{"formula": "Cd3Hg2S4Te", "sg": "R3m, rhombohedral", "xc": "hybrid DFT (HSE06)", "V/N [A^3/atom]": 27.4}
{"formula": "wurtzite AlN", "sg": "P63mc", "xc": "HSE06+BSE", "n_BSE(589 nm)": 2.265, "experiment": "refractive index = 2.15 (at 413.3 nm)"}
{"formula": "Ga5N2P2As", "sg": "R3m, rhombohedral", "xc": "PET-OMat-S (machine-learned potential)", "remark": "without LO-TO splitting", "highest-frequency Γ mode without LO–TO splitting [cm⁻¹]": 575}
{"formula": "SrMnCoP2", "sg": "I-4m2", "xc": "DFT (PBEsol)", "lowest optical-branch frequency at the BZ center (negative for an imaginary mode) [cm⁻¹]": 124.4}
{"formula": "LiTaRuSi", "sg": "F-43m, cubic", "xc": "DFT (PBEsol)", "mh* (harmonic average over directions) [mₑ]": 0.609, "arithmetic mean of the Voigt and Reuss shear moduli [GPa]": 98.86, "VRH-averaged elastic modulus E [GPa]": 254.9, "elastic constant C11 [GPa]": 281.1, "elastic constant C12 [GPa]": 161.8}
{"formula": "Cu2CdGeS2Te2", "sg": "Fmm2, orthorhombic", "xc": "PET-MAD-S 1.6 (machine-learned potential)", "formation enthalpy [eV/atom]": -0.35}
{"formula": "MgZn2S3", "sg": "P3m1, trigonal", "xc": "PET-OMat-S (machine-learned potential)", "V/N [A^3/atom]": 21.1}
{"formula": "InB3Sb2As2", "sg": "Amm2, orthorhombic", "case": "-3% biaxial strain in the (001) plane", "xc": "hybrid DFT (HSE06)", "remark": "without LO-TO splitting", "highest-frequency Γ mode without LO–TO splitting [cm⁻¹]": 649}
{"formula": "Ta2WO8", "sg": "Cm", "case": "+1.5% biaxial strain in the (001) plane", "xc": "hybrid DFT (HSE06)", "computed Eg (direct) [eV]": 3.349, "E_strain [meV/atom]": 10.23, "mean in-plane stress (negative in compression) [GPa]": 7.844}
{"formula": "HfMo3Ga2C2", "sg": "P3m1", "xc": "DFT (LDA)", "V/N [A^3/atom]": 13.4}
{"formula": "cubic Hf3N4", "case": "-3% uniaxial strain along [110]", "xc": "DFT (r2SCAN)", "lowest optical-branch frequency at the BZ center (negative for an imaginary mode) [cm⁻¹]": 91.94}
{"formula": "MgSiAsP", "sg": "I212121", "xc": "DFT (LDA)", "mh* (harmonic average over directions) [mₑ]": 0.279}